DFT results

Compound	Symmetry	System	experiment	Functional	Remark	Result
Ti4TeS3	P-6m2, No. 187	V_S^{0} center (site 1 of 2), 32-atom cell	-	SCAN	-	density of states within about 0.4 eV of the Fermi energy 0.718 states/eV per atom
4H-SnS2	-	2D slab, 1 layer	SnS2 (P-3m1): electron affinity = 4.24 eV	LDA	-	electron affinity 5.53 eV
YCo2B2	I4/mmm, No. 139	-	-	PBEsol	-	density of states within about 0.2 eV of the Fermi energy 0.342 states/eV per atom
Ir2PtCu2Al3	Cmm2, No. 35	Zn_Pt center, 1 in 4	-	r2SCAN	-	density of states within about 0.4 eV of the Fermi energy 0.342 states/eV per atom
CoZn	P-6m2, No. 187	-	-	PBEsol	-	cell length a 2.558 Å; unit cell dimension c 4.101 Å; ρ_calc 8.884 g/cm³; mean distance to the closest neighbouring atom 2.527 Å; closest atom–atom distance 2.527 Å
zincblende GaN	-	-	band gap = 3.3 eV (cubic)	PBE0@PBE	-	computed direct gap E_g,dir 3.648 eV
cubic ZrOS	-	(001) slab, 8.5 Å film	-	LDA	-	E_vac − E_VBM 5.01 eV
Sn3GeSi2N8	Pm, No. 6	V_N^{0} center (site 2 of 8), 28-atom cell	-	PBEsol	doubtful: the result may have an error that comes from the set-up or the analysis	average outward relaxation of the first-neighbor shell around the defect -0.191 Å